Al3As2Sb (010) surface (Imm2), 12.5 Å thick by DFT-PBE -> surface formation energy 0.70 J/m²
N5Sb3 (001) surface (Cmcm), 15.6 Å thick by rSCAN (remark: doubtful: it includes the strain energy of another functional's geometry) -> surface formation energy 1.78 J/m²
cobalt diphosphide (010) surface (P21/c), 11.1 Å thick by PW91 (remark: doubtful: it includes the strain energy of another functional's geometry) -> surface formation energy 1.71 J/m²
AgKO3Si (001) surface (C2/c), 5.0 Å thick by DFT-PBEsol -> surface formation energy 0.10 J/m²
BeZn2S2Te (Imm2), (010) surface, 7.8 Å film by DFT-PBE -> surface formation energy 0.37 J/m²
lanthanum bismuth sulfide (LaBiS3) (P3m1), (11-20) surface, 4.6 Å thick by DFT-PBE -> surface formation energy 0.29 J/m²
rutile (titanium(IV) oxide), (110) surface, 9.7 Å thick by DFT-r2SCAN (remark: doubtful: it includes the strain energy of another functional's geometry) -> surface formation energy 0.99 J/m²; vs expt.: TiO2 (rutile, P42/mnm): mean surface energy = 2.2 J/m² (surface enthalpy)
CuAu-type BiNa (101) surface, 16.9 Å thick by LDA+SOC (remark: doubtful: it includes the strain energy of another functional's geometry) -> surface formation energy 0.33 J/m²
gallium aluminum phosphide (GaAl4P5) (I-4), (100) surface, 8.6 Å thick by PET-OMat-S (machine-learned potential) -> surface formation energy 1.42 J/m²
Al5PAs4 (R3m), (11-20) surface, 8.0 Å film by rev-vdW-DF2 (remark: doubtful: it includes the strain energy of another functional's geometry) -> surface formation energy 0.90 J/m²
wurtzite aluminum monophosphide (10-10) surface, 16.7 Å thick by PET-MAD-S 1.6 (machine-learned potential) -> surface formation energy 0.90 J/m²
columbium (110) surface, 4.7 Å thick by PW91 (remark: doubtful: it includes the strain energy of another functional's geometry) -> surface formation energy 2.07 J/m²; vs expt.: Nb (Im-3m): mean surface energy = 2.1 J/m² (high temperature, printed temperature unit doubtful)
tungsten aluminum nitride (WAlN2) (P3m1), (11-20) surface, 9.0 Å thick by DFT-PBE -> surface formation energy 1.22 J/m²
Pt2Si3 (P63/mmc), (0001) surface, 18.2 Å film by DFT-r2SCAN -> surface formation energy 1.27 J/m²
Li3Ag2 (P4/mmm), (110) surface, 6.7 Å film by DFT-r2SCAN (remark: doubtful: it includes the strain energy of another functional's geometry) -> surface formation energy 0.67 J/m²
manganese cobalt antimonide (MnCoSb4) (P2/m), (110) surface, 8.6 Å thick by MACE-MPA-0 (machine-learned potential) -> surface formation energy 0.70 J/m²